Computed values

Within DFT-r2SCAN, Ru$_3$IrGa$_4$ in Pmmm, orthorhombic is found to have a V/N of 13.5 A^3/atom.